O vacancy near the Al2O3/4H-SiC(0001) interface, 4.3 Å into the amorphous Al2O3 from interface 2, the C face, (000-1), of 4H-SiC against Al2O3, at a site bonded to 3 Al, Fermi level at the VBM of 4H-SiC, against O2 molecules | r2SCAN meta-GGA (remark: one site in one model; not converged with the cell's size; a lower structure may be missing; not checked against measurements) | formation energy (charge +2): 3.58 eV
Ta(NH2)Cp2 adsorbed on N-terminated ε-TaN(10-11) | RPBE//rev-vdW-DF2 (remark: the same calculation in rev-vdW-DF2 missed its lab check) | formation energy (against Ta(s), CH4(g), NH3(g) and H2(g)): 10.85 eV
CH3CH(CH3)O on Ir(111) | rev-vdW-DF2 (remark: this method missed its lab check) | formation energy (against CH4(g), H2O(g) and H2(g)): 1.82 eV
Co(CH3N(CH3)CH2CHN(CH3)CH3)Cl2 adsorbed on Al/Co-terminated CoAl(110) | rev-vdW-DF2 (remark: this method missed its lab check; some starts fell apart, so it may be short-lived) | formation energy (against Co(s), CH4(g), NH3(g), HCl(g) and H2(g)): 3.25 eV
SiI2CH2CHCH2 adsorbed on Ni/Si-terminated NiSi(010) (axes b < a < c) | optB88-vdW//rev-vdW-DF2 (remark: the same calculation in rev-vdW-DF2 missed its lab check) | formation energy (against CH4(g), SiH4(g), HI(g) and H2(g)): -1.62 eV
atomic O coadsorbed with 5.3 preadsorbed Br atoms per nm² on Mo(110), cell cross-section 1.12 nm^2 | RPBE//rev-vdW-DF2 (remark: the same calculation in rev-vdW-DF2 missed its lab check on clean surfaces) | formation energy (against H2O(g) and H2(g)): -0.94 eV | change in adsorption energy from the clean surface (positive if weaker): 0.47 eV
Hf(NH2)I2 adsorbed on HfN(100) exposing both Hf and N atoms | RPBE//rev-vdW-DF2 (remark: the same calculation in rev-vdW-DF2 missed its lab check) | formation energy (against Hf(s), HI(g), NH3(g) and H2(g)): -4.45 eV
Ni(CH3N(CH2)CH2CH(CH3)O) surface species on the (111) facet of Ni | rev-vdW-DF2 (remark: this method missed its lab check) | formation energy (against Ni(s), CH4(g), NH3(g), H2O(g) and H2(g)): 4.53 eV